Simulation summary

## TaMnIrRh (I-4m2)
HISS results
density of states within about 0.4 eV of the Fermi energy: 0.356 states/eV per atom
largest local magnetic moment (spin contribution): 4.315 μB

## SrTaIr (P4/nmm)
LDA results
density of states within about 0.4 eV of the Fermi energy: 0.761 states/eV per atom

## Mg3Sc4Cu (P4/mmm), Mg_Sc^0 defect (13-fold site), 32-atom cell
PBEsol results
density of states within about 0.4 eV of the Fermi energy: 1.011 states/eV per atom

## Ag3AsSe4 (P-43m)
HSE06 results
density of states within about 0.4 eV of the Fermi energy: 0.206 states/eV per atom